First-principles data

Ba4Pt4In2SnPbGe8 (space group I4mm) by rev-vdW-DF2 (remark: doubtful: it includes the strain energy of another functional's geometry) → ΔH_mix relative to Ba2Pt2InSnGe4 (P4mm) and Ba2Pt2InPbGe4 (P4mm) 0.409 meV/atom